crystal	space group	functional	formation energy from the elements [eV/atom]
LiAcFeH6 (lithium actinium iron hydride)	P3m1, trigonal	HSE06	-0.4